{"compound": "GaS", "space_group": "R-3m", "method": "r2SCAN+D4", "calculated minimum vertical gap of the isolated monolayer minus its band gap [eV]": 0.10, "single-layer E_vac − E_VBM (E_vac − EF for a metal) [eV]": 6.43, "ΔE_vac across an isolated layer [eV]": 0.00, "calculated band gap shift of the free-standing single layer relative to the bulk [eV]": 0.99, "net magnetic moment per unit area of a freestanding monolayer [μB per nm²]": 0}
{"compound": "CdClF", "space_group": "R-3m", "method": "r2SCAN+rVV10", "calculated minimum vertical gap of the isolated monolayer minus its band gap [eV]": 0.00, "single-layer E_vac − E_VBM (E_vac − EF for a metal) [eV]": 8.51, "ΔE_vac across an isolated layer [eV]": 0.00, "calculated band gap shift of the free-standing single layer relative to the bulk [eV]": 0.29, "net magnetic moment per unit area of a freestanding monolayer [μB per nm²]": 0}
{"compound": "ZrOTe", "space_group": "P4/nmm", "method": "r2SCAN+rVV10", "calculated minimum vertical gap of the isolated monolayer minus its band gap [eV]": 0.28, "single-layer E_vac − E_VBM (E_vac − EF for a metal) [eV]": 5.50, "ΔE_vac across an isolated layer [eV]": 0.00, "calculated band gap shift of the free-standing single layer relative to the bulk [eV]": 0.14, "net magnetic moment per unit area of a freestanding monolayer [μB per nm²]": 0}
{"compound": "Te2SO7", "space_group": "Pmn21", "method": "r2SCAN+rVV10", "calculated minimum vertical gap of the isolated monolayer minus its band gap [eV]": 0.20, "single-layer E_vac − E_VBM (E_vac − EF for a metal) [eV]": 8.55, "ΔE_vac across an isolated layer [eV]": 0.00, "calculated band gap shift of the free-standing single layer relative to the bulk [eV]": -0.05, "net magnetic moment per unit area of a freestanding monolayer [μB per nm²]": 0}